compound; system; functional; zero-point correction to the adsorption energy before reaction [eV]
six-coordinate site of α-AlF3(01-12); ligand transfer F* + Sn(acac)2 → acac* + SnF(acac), which hands acac to a top Al atom (originally bonded to 6 F), surface unit cell of 1.92 nm²; r2SCAN+rVV10; 0.02